Computed values

DFT (r2SCAN) gives Mg on Al's site next to interstitial H in rhombohedral LaAlO3 in R-3c (charge -2, C1 symmetry, local vibrational mode: the 3rd highest of 3) (remark: may depend on the cell's size and k-points) an isotope shift of the harmonic wavenumber (D in place of the defect's H) of -289.6 cm-1 and a harmonic H/D wavenumber ratio (D in place of the defect's H) of 1.351. DFT (r2SCAN) predicts that the vacancy–H complex (V_{O}–H_{i}) in cuprite Cu2O (charge -1, C2v symmetry, local vibrational mode: the highest of 2) has an isotope shift of the harmonic wavenumber (D in place of the defect's H) of -345.8 cm-1 and a harmonic H/D wavenumber ratio (D in place of the defect's H) of 1.397.